DFT results

According to PBEsol, Be2CdHgS4 (I-4) has an elastic constant C13 of 61.40 GPa, an elastic constant C33 of 94.88 GPa, an elastic constant C44 of 44.47 GPa, a ν_VRH of 0.306, a polycrystalline longitudinal elastic wave velocity vl of 4.909 km s⁻¹ and an aggregate shear-wave velocity VS of 2.596 km s⁻¹. According to PBEsol, CsLuO2 (P63/mmc) has an elastic constant C13 of 36.09 GPa, an elastic constant C33 of 172.1 GPa, an elastic constant C44 of 25.76 GPa, a ν_VRH of 0.277, a polycrystalline longitudinal elastic wave velocity vl of 4.371 km s⁻¹ and an aggregate shear-wave velocity VS of 2.427 km s⁻¹. According to HSEsol, Cu2AlBSe4 (I-4) has an elastic constant C13 of 70.31 GPa, an elastic constant C33 of 124.6 GPa, an elastic constant C44 of 53.20 GPa, a ν_VRH of 0.298, a polycrystalline longitudinal elastic wave velocity vl of 5.135 km s⁻¹ and an aggregate shear-wave velocity VS of 2.756 km s⁻¹. At the PBEsol level, GdIr2Ga2 (I4/mmm) shows an elastic constant C13 of 116.7 GPa, an elastic constant C33 of 221.5 GPa, an elastic constant C44 of 50.67 GPa, a max. atomic spin moment ms of 6.988 μB, a ν_VRH of 0.336 and a polycrystalline longitudinal elastic wave velocity vl of 4.124 km s⁻¹.